Calculated properties

Q: What does PBEsol with a finer k-mesh on r²SCAN+rVV10 geometries give for a shorted capacitor of polar (Pca21) Hf0.5Zr0.5O2 (111) between Ru(0001) electrodes (6 cation planes thick, ordered alloy, hcp Ru strained to fit the film, abrupt single-domain model, polarization counted from cubic fluorite, with 1/4 O removed for each outermost cation at its top interface, polarized toward the top interface) (remark: not checked against measurements; includes any change in the interface's reconstruction)?
A: The energy relative to the stoichiometric interface (O$_{2}$ reference at 0 K, uncorrected) is 3.77 eV per O removed.

Q: What does LDA on r²SCAN+rVV10 geometries give for the short-circuited Mo(110)/Pca2_1-Hf$_{0.5}$Zr$_{0.5}$O$_{2}$(001)/Mo(110) heterostructure (8 cation planes thick, ordered alloy, bcc Mo strained to fit the film, abrupt single-domain model, polarization counted from cubic fluorite, with 1/6 O removed for each outermost cation at its top interface, polarized toward the top interface) (remark: not checked against measurements; includes any change in the interface's reconstruction)?
A: The energy relative to the stoichiometric interface (O$_{2}$ reference at 0 K, uncorrected) is 4.45 eV per O removed.

Q: What does PBEsol on r²SCAN+rVV10 geometries give for the short-circuited TiN(111)/Pca2_1-Hf$_{0.5}$Zr$_{0.5}$O$_{2}$(001)/TiN(111) heterostructure with each electrode terminated by its Ti plane (8 cation planes thick, ordered alloy, rock-salt TiN strained to fit the film, abrupt single-domain model, polarization counted from cubic fluorite, with 1/6 O removed for each outermost cation at its top interface, polarized toward the top interface) (remark: not checked against measurements; the reference film became distorted at an interface; includes any change in the interface's reconstruction)?
A: The energy relative to the stoichiometric interface (O$_{2}$ reference at 0 K, uncorrected) is 6.17 eV per O removed.

Q: What does PBEsol with a finer k-mesh on r²SCAN+rVV10 geometries give for a short-circuited CoSi$_{2}$(001)/Hf$_{0.5}$Zr$_{0.5}$O$_{2}$(001)/CoSi$_{2}$(001) capacitor with a ferroelectric Pca2_1 film and Si-terminated electrodes (8 cation planes thick, ordered alloy, fluorite-type CoSi2 strained to fit the film, abrupt single-domain model, polarization counted from cubic fluorite, with 1 O removed for each outermost cation at its top interface, polarized away from the top interface) (remark: not checked against measurements; the electrode is strained by up to 5.1%; includes any change in the interface's reconstruction)?
A: The energy relative to the stoichiometric interface (O$_{2}$ reference at 0 K, uncorrected) is 3.72 eV per O removed.

Q: What does RPBE on r²SCAN+rVV10 geometries give for the short-circuited W(110)/Pca2_1-Hf$_{0.5}$Zr$_{0.5}$O$_{2}$(001)/W(110) heterostructure (8 cation planes thick, ordered alloy, bcc W strained to fit the film, abrupt single-domain model, polarization counted from cubic fluorite, with 1 O removed for each outermost cation at its top interface, polarized away from the top interface) (remark: not checked against measurements; includes any change in the interface's reconstruction)?
A: The energy relative to the stoichiometric interface (O$_{2}$ reference at 0 K, uncorrected) is 3.64 eV per O removed.